HSE06 hybrid DFT predicts that TiAu3 (Pm-3m) has an E_f of -0.1 eV/atom.
r2SCAN meta-GGA gives CoNi2In3 (P-3m1) (remark: doubtful) an E_f of 0.0 eV/atom.
SCAN predicts that W5AlN6 (P3m1) (remark: doubtful: it includes the strain energy of another functional's geometry) has an E_f of -0.3 eV/atom.
DFT (PBEsol) gives Fe2Se3 (R-3c) an E_f of -0.3 eV/atom.